compound	space group	case	theory	result
monoclinic AuAsTe	C2/m	(001) facet, 6.6 Å thin film	LDA	EA 4.19 eV
rhombohedral KHS	R3m	-	LDA	calculated direct band gap 2.889 eV